DFT results

When gaseous GaH(NH2) (name: amidohydridogallium) is calculated with ωB97M-V//ωB97X-D3(BJ), the Ga 4p share of the orbital emptied by vertical ionization is 42 %, the Ga 4s share of the orbital emptied by vertical ionization is 28 %, the H 1s share of the orbital emptied by vertical ionization is 16 %, the N 2p share of the orbital emptied by vertical ionization is 4 %, the share of the orbital emptied by vertical ionization that lies outside the free atoms' occupied shells is 7 % and the root-mean-square radius of the orbital emptied by vertical ionization is 1.7 Å.
When gaseous GaMe(NiPr2) (name: (diisopropylamido)(methyl)gallium) is calculated with ωB97M-V//ωB97X-D3(BJ), the Ga 4p share of the orbital emptied by vertical ionization is 41 %, the Ga 4s share of the orbital emptied by vertical ionization is 27 %, the C 2p share of the orbital emptied by vertical ionization is 14 %, the N 2p share of the orbital emptied by vertical ionization is 4 %, the share of the orbital emptied by vertical ionization that lies outside the free atoms' occupied shells is 6 % and the root-mean-square radius of the orbital emptied by vertical ionization is 1.8 Å.
When gaseous Ga(SiH3)2 (name: bis(silyl)gallium) is calculated with ωB97M-V//ωB97X-D3(BJ), the Ga 4p share of the orbital emptied by vertical ionization is 52 %, the Ga 4s share of the orbital emptied by vertical ionization is 14 %, the Si 3p share of the orbital emptied by vertical ionization is 13 %, the H 1s share of the orbital emptied by vertical ionization is 9 %, the share of the orbital emptied by vertical ionization that lies outside the free atoms' occupied shells is 10 % and the root-mean-square radius of the orbital emptied by vertical ionization is 2.1 Å.
When gaseous GaMe(iPr) (name: isopropyl(methyl)gallium) is calculated with ωB97M-V//ωB97X-D3(BJ), the Ga 4p share of the orbital emptied by vertical ionization is 42 %, the C 2p share of the orbital emptied by vertical ionization is 21 %, the Ga 4s share of the orbital emptied by vertical ionization is 21 %, the H 1s share of the orbital emptied by vertical ionization is 6 %, the share of the orbital emptied by vertical ionization that lies outside the free atoms' occupied shells is 7 % and the root-mean-square radius of the orbital emptied by vertical ionization is 2.0 Å.
We ran ωB97M-V//ωB97X-D3(BJ) on gaseous GaH(OEt) (name: ethoxohydridogallium) and found that its Ga 4p share of the orbital emptied by vertical ionization is 34 %, its Ga 4s share of the orbital emptied by vertical ionization is 28 %, its H 1s share of the orbital emptied by vertical ionization is 16 %, its O 2p share of the orbital emptied by vertical ionization is 14 %, its share of the orbital emptied by vertical ionization that lies outside the free atoms' occupied shells is 7 % and its root-mean-square radius of the orbital emptied by vertical ionization is 1.8 Å.
We ran ωB97M-V//ωB97X-D3(BJ) on gaseous GaH(NMe3) (name: hydrido(trimethylamine)gallium) and found that its Ga 4p share of the orbital emptied by vertical ionization is 38 %, its Ga 4s share of the orbital emptied by vertical ionization is 29 %, its H 1s share of the orbital emptied by vertical ionization is 25 %, its share of the orbital emptied by vertical ionization that lies outside the free atoms' occupied shells is 4 % and its root-mean-square radius of the orbital emptied by vertical ionization is 1.9 Å.
We ran ωB97M-V//ωB97X-D3(BJ) on gaseous GaMe(NEt2) (name: (diethylamido)(methyl)gallium) and found that its Ga 4p share of the orbital emptied by vertical ionization is 37 %, its Ga 4s share of the orbital emptied by vertical ionization is 28 %, its C 2p share of the orbital emptied by vertical ionization is 16 %, its N 2p share of the orbital emptied by vertical ionization is 5 %, its H 1s share of the orbital emptied by vertical ionization is 4 % and its share of the orbital emptied by vertical ionization that lies outside the free atoms' occupied shells is 6 %.
We ran ωB97M-V//ωB97X-D3(BJ) on gaseous Ga(PH3) (name: (phosphine)gallium) and found that its Ga 4p share of the orbital emptied by vertical ionization is 79 %, its H 1s share of the orbital emptied by vertical ionization is 7 %, its P 3p share of the orbital emptied by vertical ionization is 4 %, its share of the orbital emptied by vertical ionization that lies outside the free atoms' occupied shells is 10 % and its root-mean-square radius of the orbital emptied by vertical ionization is 2.1 Å.